{"compound": "MgAg2Cu", "space_group": "No. 225", "system": "(110) surface plane, 4.4 Å film", "method": "r²SCAN", "surface energy [J/m^2]": 0.99}
{"compound": "Cu3BiSe4", "space_group": "No. 31", "system": "(110) surface plane, 10.4 Å film", "method": "GGA-PBEsol", "surface energy [J/m^2]": 0.32}
{"compound": "Au3CuSn4", "space_group": "No. 164", "system": "V_Au^0 center (site 4 of 4), 48-atom cell", "method": "DFT-LDA", "average DOS within approximately ±0.4 eV of the Fermi level [states/eV per atom]": 0.370}
{"compound": "MgHg4SSe4", "space_group": "No. 8", "method": "r²SCAN", "unit-cell edge length a [angstrom]": 7.454, "b-axis length [angstrom]": 4.321, "length of lattice vector c [angstrom]": 17.72, "crystallographic density Dx [g/cc]": 6.902, "average nearest-neighbor distance [angstrom]": 2.615, "average distance d_avg from Se to the 4 nearest atoms [angstrom]": 2.651}
{"compound": "NaLiZnSe2", "space_group": "C2/m", "system": "(010) surface, 6.1 Å film", "method": "HSE12+SOC", "electron affinity [eV]": 3.00}
{"compound": "V9W4", "space_group": "R-3m", "system": "neutral V vacancy (6-fold site), 52-atom cell", "method": "optPBE-vdW", "average DOS within approximately ±0.4 eV of the Fermi level [states/eV per atom]": 0.983}
{"compound": "Sc5TiIn6", "space_group": "No. 71", "method": "GGA-PBEsol", "remark": "without LO-TO splitting", "top zone-centre optical mode [cm^-1]": 228}
{"compound": "Rb2NaMnH6", "space_group": "No. 164", "system": "(11-20) surface plane, 8.9 Å film", "method": "HISS", "ionization potential (IP) [eV]": 4.13}